ZrTeS4 in P2/m, isolated sheet, thickness of 2 layers; rVV10; electron affinity χ: 5.04 eV
HfZr2S3Se3 in R3, sheet, 3 layers; HISS+SOC (remark: doubtful); electron affinity χ: 5.12 eV
Al2BPAs2 in P3m1, (11-20) surface, 9.4 Å film; HISS+SOC; electron affinity χ: 4.29 eV
chalcopyrite BeGeAs2, (110) slab, slab thickness = 7.6 Å; MS2; electron affinity χ: 4.72 eV
K6O2Se in P-31m, (11-20) surface, 10.3 Å film; hybrid DFT (HSE06); electron affinity χ: 1.00 eV
Al3PAs2 in P6_3mc, (10-10) slab, slab thickness = 6.9 Å; HSEsol; electron affinity χ: 3.69 eV
GaIn3NAs3 in Cm, (010) slab, slab thickness = 8.1 Å; DFT (r2SCAN); electron affinity χ: 4.31 eV
In4P3As in R3m, (11-20) slab, slab thickness = 4.2 Å; PBEsol+D3(BJ); electron affinity χ: 3.50 eV
Rb4SSe in P4/mmm, (101) slab, slab thickness = 4.5 Å; hybrid DFT (HSE06); electron affinity χ: 1.05 eV
chromium silicon tritelluride in R-3, isolated sheet, thickness of 2 layers; hybrid DFT (HSE06); electron affinity χ: 4.42 eV
Y2Se2Te in Immm, (010) slab, slab thickness = 8.4 Å; DFT (PBEsol); electron affinity χ: 3.82 eV
CuBaSbSe3 in P2_1/m, (010) slab, slab thickness = 8.2 Å; HISS; electron affinity χ: 2.85 eV
VPbO3Cl in Pnma, (001) slab, slab thickness = 7.1 Å; hybrid DFT (HSE06); electron affinity χ: 4.44 eV
InAuTe2 in P2_1, (100) slab, slab thickness = 6.8 Å; optB88-vdW; electron affinity χ: 4.53 eV
ScInSb6Se8Te4, sheet; hybrid DFT (HSE06) (remark: doubtful); electron affinity χ: 4.95 eV
LiSnS2 in R-3m, (10-10) surface, 4.3 Å film; WC (remark: doubtful: a label or description may not fit the structure that was computed); electron affinity χ: 4.58 eV
Cd2HgO3 in R-3m, (10-10) surface, 5.9 Å film; hybrid DFT (HSE06); electron affinity χ: 4.64 eV
Zn2Cd2S3Te in R3m, (11-20) slab, slab thickness = 8.1 Å; DFT (PBEsol); electron affinity χ: 3.96 eV
Tl4HgS2 in P-1, (100) slab, slab thickness = 3.9 Å; vdW-DF-C09; electron affinity χ: 3.14 eV
molybdenum dioxydichloride, N substitutional on O (site 2 of 2) in a sheet, x_N = 12.5%; DFT (r2SCAN); electron affinity χ: 7.53 eV
Zn4CdSe4Te in I-4m2, (100) slab, slab thickness = 8.2 Å; DFT (PBEsol); electron affinity χ: 3.94 eV
HgAg2SiSe4 in I-42m, (100) slab, slab thickness = 5.8 Å; DFT (r2SCAN); electron affinity χ: 4.47 eV
rutile lead(IV) oxide, (100) slab, slab thickness = 12.5 Å; rVV10; electron affinity χ: 7.51 eV
UNa2S3 in C2/m, (010) slab, slab thickness = 17.8 Å; DFT (r2SCAN); electron affinity χ: 3.87 eV